Calculated properties

With r²SCAN+D4, we obtain for CuNCO in Cmcm a formation energy per atom of 0.32 eV/atom.